Computed values

crystal	symmetry	case	method	remark	result
NiVBaAs2	I-4m2, #119	Cu replacing Ni, on 1 of 5 sublattice sites	r²SCAN	-	density of states within about 0.4 eV of the Fermi energy 0.364 states/eV per atom; spin polarization P close to the Fermi level 60.84 %; net spin magnetic moment per cell 6.005 μB; maximum site-projected spin moment 1.650 μB
In3Pt2	P-3m1, #164	Tl replacing In (11-fold site), on 1 of 18 sublattice sites	HSE06	-	density of states within about 0.4 eV of the Fermi energy 0.213 states/eV per atom
Sn3PtSr3	P-1, #2	Al replacing Sn (next to 1 Pt and 1 Sn), on 1 of 12 sublattice sites	r²SCAN	-	density of states within about 0.4 eV of the Fermi energy 0.429 states/eV per atom
Sc7As2Te2	Imm2, #44	-	TM	doubtful: the average over energy may be far from the value at the Fermi level itself, and can even change the other way	density of states within about 0.4 eV of the Fermi energy 0.975 states/eV per atom
Ti4Pd3Ni	Cm, #8	-	PBEsol	-	density of states within about 0.4 eV of the Fermi energy 1.103 states/eV per atom
W4MoGe5Si5	Cm	neutral Ge vacancy (next to 2 Ge, 3 Si and 5 W), 30-atom cell	HSE06	-	density of states within about 0.4 eV of the Fermi energy 0.287 states/eV per atom
Ta4AlC3	P63/mmc	Au substituting for Al, 25% Au	r²SCAN	-	density of states within about 0.4 eV of the Fermi energy 0.311 states/eV per atom
Cu5Ag	P4/mmm, #123	neutral Cu antisite on the Ag site, 54 atoms per supercell	PBEsol	-	density of states within about 0.4 eV of the Fermi energy 0.295 states/eV per atom